Computed values

Crystal, Symmetry, Functional, Nearest-neighbour bond length d(Y–P) [Å], Nearest-neighbour bond length d(Y–Se) [Å], Nearest-neighbour bond length d(Y–Bi) [Å]
BiPSe2Y4, P2/m, r2SCAN+rVV10, 2.82, 2.86, 3.01